Calculated properties

| compound | space group | functional | E<sub>form</sub> [eV per atom] |
|---|---|---|---|
| Ti2SbTe | P-6m2 | PBEsol | -0.57 |